First-principles data

Calculations on gas-phase Ir(hfac)(CO)$_{2}$ + HCl ⟶ IrCl(CO)$_{2}$ + Hhfac (Hhfac: hexafluoroacetylacetone (enol), hfac: hexafluoroacetylacetonate) with transition-state theory with Eckart tunneling on ωB97M-V//ωB97X-D3(BJ) (remark: this method missed its lab check on rates) yield a log10 of the reaction probability per collision (100 °C, high-pressure limit) of -14.2, a log10 of the reaction probability per collision (200 °C, high-pressure limit) of -11.9, a log10 of the reaction probability per collision (300 °C, high-pressure limit) of -10.5 and a log10 of the reaction probability per collision (400 °C, high-pressure limit) of -9.4.
Calculations on the reaction of Al(CH$_{3}$)ClF with HF to form AlClF$_{2}$ and CH$_{4}$ in the gas phase with transition-state theory with Eckart tunneling on ωB97M-V//ωB97X-D3(BJ) (remark: this method missed its lab check on rates; overstated, as the saddle lies below the reactants) yield a log10 of the reaction probability per collision (100 °C, high-pressure limit) of -1.8, a log10 of the reaction probability per collision (200 °C, high-pressure limit) of -2.3, a log10 of the reaction probability per collision (300 °C, high-pressure limit) of -2.6 and a log10 of the reaction probability per collision (400 °C, high-pressure limit) of -2.7.
With transition-state theory with Eckart tunneling on ωB97M-V//ωB97X-D3(BJ) (ωB97X-V for some structures), we obtain for the exchange reaction Mo(CH$_{3}$)F$_{5}$(g) + Al(CH$_{3}$)$_{3}$(g) → Mo(CH$_{3}$)$_{2}$F$_{4}$(g) + Al(CH$_{3}$)$_{2}$F(g) (remark: not checked against measurements; overstated, as the saddle lies below the reactants) a log10 of the reaction probability per collision (100 °C, high-pressure limit) of -1.5, a log10 of the reaction probability per collision (200 °C, high-pressure limit) of -2.4, a log10 of the reaction probability per collision (300 °C, high-pressure limit) of -3.0 and a log10 of the reaction probability per collision (400 °C, high-pressure limit) of -3.4.
With transition-state theory with Eckart tunneling on ωB97M-V//ωB97X-D3(BJ), we obtain for the exchange reaction CoCl$_{2}$(g) + SiH(CH$_{3}$)$_{3}$(g) → CoHCl(g) + SiCl(CH$_{3}$)$_{3}$(g) (remark: not checked against measurements) a log10 of the reaction probability per collision (100 °C, high-pressure limit) of -11.0, a log10 of the reaction probability per collision (200 °C, high-pressure limit) of -9.6, a log10 of the reaction probability per collision (300 °C, high-pressure limit) of -8.7 and a log10 of the reaction probability per collision (400 °C, high-pressure limit) of -8.0.
With transition-state theory with Eckart tunneling on ωB97M-V//ωB97X-D3(BJ), we obtain for the gas-phase oxidative addition Ir(EtCp)(CO) + H2O → IrH(EtCp)(OH)(CO) (remark: this method missed its lab check on rates; needs a change of spin, so may be far slower; another path, which needs no crossing of spins, may set the rate; overstated, as the saddle lies below the reactants; may be far slower at low pressure; strong spin-orbit coupling is left out) a log10 of the reaction probability per collision (100 °C, singlet path, high-pressure limit) of -2.0, a log10 of the reaction probability per collision (200 °C, singlet path, high-pressure limit) of -2.7, a log10 of the reaction probability per collision (300 °C, singlet path, high-pressure limit) of -3.2 and a log10 of the reaction probability per collision (400 °C, singlet path, high-pressure limit) of -3.5.
Calculations on the protonolysis reaction RuCl4 + (CH3)3CNH2 → Ru((CH3)3CNH)Cl3 + HCl in the gas phase with transition-state theory with Eckart tunneling on ωB97M-V//ωB97X-D3(BJ) (remark: this method missed its lab check on rates; a ground state's spin is unsure) yield a log10 of the reaction probability per collision (100 °C, high-pressure limit) of -9.4, a log10 of the reaction probability per collision (200 °C, high-pressure limit) of -8.6, a log10 of the reaction probability per collision (300 °C, high-pressure limit) of -8.1 and a log10 of the reaction probability per collision (400 °C, high-pressure limit) of -7.7.
With transition-state theory with Eckart tunneling on ωB97M-V//ωB97X-D3(BJ), we obtain for Cu(Me-amd)(g) + Cl(g) → Cu(CH$_{3}$NC(CH$_{3}$)NCH$_{2}$)(g) + HCl(g) (Me-amd: N,N'-dimethylacetamidinate) (remark: not checked against measurements; in ωB97M-V at 300 °C it's limited by collisions, so only an upper bound; overstated, as the saddle lies below the reactants; the pair may be trapped as a complex) a log10 of the reaction probability per collision (100 °C, high-pressure limit) of 0.0, a log10 of the reaction probability per collision (200 °C, high-pressure limit) of 0.0, a log10 of the reaction probability per collision (300 °C, high-pressure limit) of 0.0 and a log10 of the reaction probability per collision (400 °C, high-pressure limit) of 0.0.
With transition-state theory with Eckart tunneling on ωB97M-V//ωB97X-D3(BJ), we obtain for the reaction of TaH$_{2}$(CH$_{3}$)Cl$_{2}$ with H$_{2}$ to form TaH$_{3}$Cl$_{2}$ and CH$_{4}$ in the gas phase (remark: this method missed its lab check on rates) a log10 of the reaction probability per collision (100 °C, high-pressure limit) of -13.3, a log10 of the reaction probability per collision (200 °C, high-pressure limit) of -11.3, a log10 of the reaction probability per collision (300 °C, high-pressure limit) of -9.9 and a log10 of the reaction probability per collision (400 °C, high-pressure limit) of -9.0.
With transition-state theory with Eckart tunneling on ωB97M-V//ωB97X-D3(BJ), we obtain for the gas-phase reaction Ru(cymene)(tmm) + CH$_{3}$ → Ru(cyclo[C(CH(CH$_{3}$)$_{2}$)CHCHC(CH$_{2}$)CHCH])(tmm) + CH$_{4}$ (cymene: p-cymene, tmm: trimethylenemethane) (remark: not checked against measurements) a log10 of the reaction probability per collision (100 °C, high-pressure limit) of -10.3, a log10 of the reaction probability per collision (200 °C, high-pressure limit) of -9.3, a log10 of the reaction probability per collision (300 °C, high-pressure limit) of -8.6 and a log10 of the reaction probability per collision (400 °C, high-pressure limit) of -8.0.
Calculations on the reaction of MoCl$_{2}$F$_{3}$ with HF to form MoClF$_{4}$ and HCl in the gas phase with transition-state theory with Eckart tunneling on ωB97M-V//ωB97X-D3(BJ) (remark: this method missed its lab check on rates) yield a log10 of the reaction probability per collision (100 °C, high-pressure limit) of -4.0, a log10 of the reaction probability per collision (200 °C, high-pressure limit) of -4.1, a log10 of the reaction probability per collision (300 °C, high-pressure limit) of -4.2 and a log10 of the reaction probability per collision (400 °C, high-pressure limit) of -4.2.
Calculations on the reaction of Pt(CH$_{3}$)$_{2}$(CO)$_{2}$ with HCOOH to form Pt(HCOO)(CH$_{3}$)(CO)$_{2}$ and CH$_{4}$ in the gas phase with transition-state theory with Eckart tunneling on ωB97M-V//ωB97X-D3(BJ) (remark: this method missed its lab check on rates) yield a log10 of the reaction probability per collision (100 °C, high-pressure limit) of -20.8, a log10 of the reaction probability per collision (200 °C, high-pressure limit) of -17.6, a log10 of the reaction probability per collision (300 °C, high-pressure limit) of -15.5 and a log10 of the reaction probability per collision (400 °C, high-pressure limit) of -13.9.
With transition-state theory with Eckart tunneling on ωB97M-V//ωB97X-D3(BJ), we obtain for the gas-phase protolysis Si(CH3)(N(CH3)2)(OCH3)2 + CH3OH → Si(N(CH3)2)(OCH3)3 + CH4 (remark: this method missed its lab check on rates) a log10 of the reaction probability per collision (100 °C, high-pressure limit) of -29.4, a log10 of the reaction probability per collision (200 °C, high-pressure limit) of -24.8, a log10 of the reaction probability per collision (300 °C, high-pressure limit) of -21.6 and a log10 of the reaction probability per collision (400 °C, high-pressure limit) of -19.3.